Cd$_3$ZnSe$_4$ (space group #121), wavelength: 193 by HSE06 with independent particles => HSE06 absorption coefficient at 193 nm 128.35 per μm, electronic contribution to the relative permittivity from HSE06 bands at the independent-particle level 5.80